First-principles data

With ωB97M-V//r²SCAN+rVV10, we obtain for MoCl5 adsorbed on bare GaN(10-10) (coverage 1.01 per nm², reacted: split into MoCl3 (on Ga and N) and 2 × Cl (on Ga), 2 Mo-Cl bonds opened) (remark: not checked against measurements; other products may be lower) an adsorption energy with surface reaction, referenced to the gas-phase molecule (exothermic negative) of -5.55 eV.